Calculated properties

a WGe2(001) slab in I4/mmm (thickness t = 8.2 Å) was studied in GGA-PBE, where its work function equals 4.5 eV. a Co3Pd(100) slab in Imm2 (thickness t = 7.7 Å) was studied in GGA-PBE (remark: doubtful: it includes the strain energy of another functional's geometry), where its surface energy per unit area equals 2.3 J/m2. MgCu2 Laves phase was studied in AM05, where its density of states within about 0.4 eV of the Fermi energy equals 0.372 states/eV per atom. Hf_{Pb}^{×} in Pb2HfTiO6 in Amm2 (supercell of 30 atoms) was studied in GGA-PBEsol, where its avg. 1NN radial relaxation around the defect (+ outward, − inward) equals -0.300 Å and its largest displacement of a host atom equals 0.876 Å.